Crystal & Case & Method & Remark & Electron affinity [eV] \\
\hline
molybdenum(IV) selenide (MoSe2) & sheet, +0.75% biaxial strain in its plane & MS2 & - & 4.07 \\
ordered SnS0.5Se1.5 & sheet & LDA & doubtful & 5.51 \\
Mo2SeS3 & sheet, +1.6% biaxial strain in its plane & PW91 & - & 4.49 \\
NbReS4 & sheet, +2.4% biaxial strain in its plane & HSE06@PBE & - & 4.42 \\
InGaS2 & sheet, +1.5% biaxial strain in its plane & PW91 & doubtful & 4.56 \\
PtSSe & sheet, +1.6% biaxial strain in its plane & MS2 & doubtful & 4.12 \\
GaAs & sheet & r2SCAN & - & 4.76 \\
germanium(II) selenide (GeSe) & sheet, +4.8% uniaxial strain along a shortest lattice vector & optB86b-vdW & doubtful: the k-points may have missed a band edge, or a crossing of bands & 3.81 \\
BiI3 & sheet & PBEsol & - & 3.92 \\
tin(II) oxide (SnO) & sheet, +3% uniaxial strain along a shortest lattice vector, other dimensions held & MS2 & - & 2.51 \\
ZrTiSeS3O2 & sheet, +4% biaxial strain in its plane & r2SCAN & doubtful & 4.68 \\
germanium disulphide (GeS2) & sheet, -1.5% uniaxial strain in its plane, at right angles to a shortest lattice vector & PBEsol & - & 4.07 \\
tellurium(I) iodide (TeI) & sheet, -0.75% biaxial strain in its plane & WC & - & 4.60 \\
ordered ZnCl0.5Br1.5 & sheet & PBEsol & - & 3.23 \\
indium(II) telluride (InTe) & sheet & PBEsol & - & 3.87 \\
WSeTe & sheet & HSE06@PBE & doubtful & 2.90 \\